Calculated properties

HISS gives Cu3Sn (10-10) (P63/mmc, hexagonal) (9.5 Å film) (remark: doubtful) a density of states within about 0.2 eV of the Fermi level of 0.297 states/eV per atom.

OFR2 gives Ge substituting for Si (next to 5 Si, 4 V and 1 W) in TaV2W2Si10 (I4/mmm) (5% Ge) a density of states within about 0.4 eV of the Fermi level of 0.286 states/eV per atom.

GGA-PBEsol predicts that Mo2Co3Si4 (Imm2, orthorhombic) has a formation energy of -0.42 eV/atom.

r2SCAN+rVV10 gives Cu_Pd in CaPd2NiGa4 (R-3m, rhombohedral) (1 in 8) a density of states within about 0.4 eV of the Fermi level of 0.364 states/eV per atom.